Crystal, Symmetry, Method, Lattice constant a [Å], Lattice constant c [Å], Density [g/cm³], Mean distance to the nearest neighbour [Å]
LaZnAl2Si, I4mm, DFT (r2SCAN), 4.256, 10.71, 4.903, 2.641